1. OH- and NH-terminated β-Si3N4(0001) (6.0 OH/nm², 6.0 NH/nm²), tetrakis(dimethylamido)hafnium adsorbed on a full inhibitor layer of bis(dimethylamino)dimethylsilane (bound by SiMe2(NMe2)2 + H* → SiC4H12N* + C2H7N; 2.0 per nm²), less one molecule per cell,, 1.50 nm² supercell: transition-state theory on r²SCAN+rVV10 (remark: not checked against measurements; the slab has a lower form; with estimated vibrations) Arrhenius E_a for molecular desorption at 250 °C 1.05 eV, log10 of the desorption prefactor of the molecularly adsorbed species in s⁻¹ at 250 °C 19.1, log10(k_des/s⁻¹) for molecular desorption at 150 °C 6.6, log10(k_des/s⁻¹) for molecular desorption at 250 °C 9.0, log10(k_des/s⁻¹) for molecular desorption at 350 °C 10.6